Calculated properties

When the (001) monoclinic SrN surface in C2/m (13.3 Å thick) is calculated with GGA-PBEsol, the vacuum work function is 1.74 eV.

When the (10-10) hexagonal Ti6InSb2 surface in P-62m (6.3 Å thick) is calculated with GGA-PBEsol, the near-Fermi-level density of states (DOS, window half-width ≈ 0.2 eV) is 2.025 states/eV per atom.